Computed values

barium titanium tin oxide Ba2TiSnO6 (space group Pmm2), +0.8% uniaxial deformation along [001] by PBEsol (remark: doubtful) -> hole mass (harmonic mean over directions) 1.122 m_e
Si3Ge3N8 (space group Pm), +1% biaxial strain in the (001) plane, other dimensions held by LDA -> hole mass (harmonic mean over directions) 1.167 m_e
CuPt-ordered GaAlAs2 (space group R3m) by r2SCAN -> hole mass (harmonic mean over directions) 0.180 m_e, shear modulus (Hill average) 45.90 GPa, Young's modulus (Hill average) 114.2 GPa, Poisson's ratio (Hill average) 0.244, Vickers hardness (empirical estimate) 6.930 GPa
zinc tin oxide ZnSnO2 (space group P4mm), pressurized to 1.5 GPa by vdW-DF-cx (remark: doubtful) -> hole mass (harmonic mean over directions) 0.749 m_e
ordered MnTe0.75Se0.25 (space group R-3m) by PBEsol (remark: doubtful: the gap is so narrow that the bands may be inverted) -> hole mass (harmonic mean over directions) 0.260 m_e
MgCdZn2O4 (space group Imm2) by PBE+D3 (remark: doubtful: the gap is so narrow that the bands may be inverted) -> hole mass (harmonic mean over directions) 0.972 m_e
ordered Mg0.5Zn0.5Se (space group R3m) by PBEsol -> hole mass (harmonic mean over directions) 0.298 m_e
4H-silicon carbide (space group P63mc), under biaxial strain of +0.5% in the (0001) plane by revPBE -> hole mass (harmonic mean over directions) 0.599 m_e, energy relative to the unstrained cell 0.701 meV/atom, mean in-plane stress, positive in tension 2.777 GPa [expt.: unstrained SiC (4H, P63mc): hole mass = 1 m_e (density-of-states)]
As5 Ga6 P1 (space group P3m1) by LDA -> hole mass (harmonic mean over directions) 0.094 m_e
BaCaHfTiO6 (space group I-4) by GLLB-SC (remark: doubtful) -> hole mass (harmonic mean over directions) 1.559 m_e
tin tungsten oxide SnWO5 (space group I4mm), pressurized to 6 GPa by r2SCAN (remark: doubtful) -> hole mass (harmonic mean over directions) 1.484 m_e
O7 Sc1 Si2 Y1 (space group C2), under biaxial strain of +1.5% in the (001) plane by PBE (remark: doubtful) -> hole mass (harmonic mean over directions) 2.286 m_e
Ge1 O6 Si2 (space group C222), +1% uniaxial deformation along [100] by PBEsol (remark: doubtful) -> hole mass (harmonic mean over directions) 2.829 m_e
potassium silver telluride K5AgTe3 (space group P-62m) by PW91 (remark: doubtful) -> hole mass (harmonic mean over directions) 3.244 m_e
elpasolite Cs2KInF6 (space group Fm-3m) by PBE (remark: doubtful) -> hole mass (harmonic mean over directions) 6.938 m_e
ordered Ga0.6Al0.4P (space group I-4m2) by WC -> hole mass (harmonic mean over directions) 0.248 m_e